Calculated properties

RbHfON in P4/nmm
functional: r2SCAN+rVV10
density: 6.84 g/cc
E_coh: 6.02 eV atom⁻¹